{"formula": "solid Ga(hmds)(C7H13N)H2 (C7H13N has SMILES C1CN2CCC1CC2)", "case": "crystal of discrete molecules packed in P21/c, 4 f.u. in the primitive cell", "xc": "rev-vdW-DF2", "mean Ga-N bond length [Å]": 2.025, "shortest intermolecular H-H contact [Å]": 2.22, "shortest intermolecular C-H contact [Å]": 2.85, "shortest intermolecular Si-H contact [Å]": 3.35, "shortest intermolecular Ga-C contact [Å]": 4.06}
{"formula": "Ga(C2H7N)H3(cr) (SMILES code CNC for C2H7N)", "case": "crystal of discrete molecules packed in C2/c, 4 f.u. in the primitive cell", "xc": "rev-vdW-DF2", "mean Ga-N bond length [Å]": 2.100, "shortest intermolecular H-H contact [Å]": 1.91, "shortest intermolecular N-H contact [Å]": 2.85, "shortest intermolecular C-H contact [Å]": 3.09, "shortest intermolecular Ga-Ga contact [Å]": 3.61}
{"formula": "solid Ga(C9H15N2)(Me)2 (C9H15N2 has SMILES CC(C)(C)NCc1ccc[n-]1)", "case": "molecular crystal, sp. gr. P21/c, Z(primitive) = 4, assumed isotypic with the Al analogue", "xc": "rev-vdW-DF2", "mean Ga-N bond length [Å]": 2.044, "mean Ga-C bond length [Å]": 1.977, "shortest intermolecular C-H contact [Å]": 2.31, "shortest intermolecular N-H contact [Å]": 2.70, "shortest intermolecular H-H contact [Å]": 2.31, "shortest intermolecular Ga-C contact [Å]": 4.16}
{"formula": "solid Ga2(C11H19N2)(OMe)(Me)4 (C11H19N2 has SMILES CC(C)(C)c1cc(C(C)(C)C)[n-]n1)", "case": "crystal of discrete molecules packed in P21/c, 4 f.u. in the primitive cell", "xc": "rev-vdW-DF2", "mean Ga-N bond length [Å]": 2.028, "mean Ga-O bond length [Å]": 1.966, "mean Ga-C bond length [Å]": 1.981, "shortest intermolecular C-H contact [Å]": 2.71, "shortest intermolecular H-H contact [Å]": 2.14, "shortest intermolecular N-H contact [Å]": 2.84}